Computed values

Crystal & Space group & Method & Result \\
\hline
Te3SeO8 & P-1, No. 2 & r2SCAN+rVV10 & C45 5.2 GPa; C46 -1.1 GPa; C56 1.0 GPa \\
Y2Rh5As2 & P4/mmm, No. 123 & r²SCAN & C11 237 GPa; C12 82.8 GPa; C13 120 GPa; C33 222 GPa; C44 71.3 GPa; C66 66.4 GPa \\